Calculated properties

3C-silicon carbide (110) surface, H-passivated thin film, t = 4.6 Å; LDA; E_vac − E_CBM 2.9 eV
scandium gallium nitride Sc2GaN3 [No. 164], (10-10)-oriented surface, 5.4 Å thick; rev-vdW-DF2; E_vac − E_CBM 3.6 eV
ordered Zr0.5Hf0.5O2 (010) surface [No. 59], 7.1 Å thick; r2SCAN; E_vac − E_CBM 2.1 eV
zinc cadmium mercury telluride Zn2CdHg3Te6 [No. 8], (010)-oriented surface, 13.4 Å thick; r2SCAN; E_vac − E_CBM 4.1 eV